According to RPBE//rev-vdW-DF2, SiH$_{3}$Cl* → SiH$_{2}$Cl* + H* on Cl-precovered, Si-terminated TaSi$_{2}$(10-12) (9.2 Cl/nm²) (1.53 nm² of surface per periodic cell) (remark: the surface itself rearranges; the layer rearranges into a lower form than its reference; the layer has a lower arrangement that the search missed; the barrier may be too high, as the path starts above the reactants' lowest state; counts from the reactant's rearranged layer; the top may be too high, as its layer is in a higher form than the reactant's; may include a further rebuilding of the surface; the layer is metastable; the reactant is unbound in this method, so this means little) has an activation barrier from the adsorbed reactant of 2.53 eV. At the optB88-vdW//rev-vdW-DF2 level, the reaction Ru(C2H5)Cp(CO)2* + H* → RuCp(CO)2* + C2H6* on Ru(10-15) precovered with 11.8 H per nm² (1.69 nm² of surface per periodic cell) (remark: the same calculation in rev-vdW-DF2 missed its lab check on clean surfaces' barriers) shows an activation barrier from the separately adsorbed reactants of 1.06 eV.